orthorhombic Fe-Pt-Ni compound FePt2Ni9 in Cmmm, no. 65 was studied in PET-OMat-S (machine-learned potential), where its volume equals 11.8 Å³ per atom.

Within SevenNet-0 (machine-learned potential), TaNbCo4 in P-6m2 (+1.2% biaxial strain in the (0001) plane) is found to have a volume of 12.9 Å³ per atom.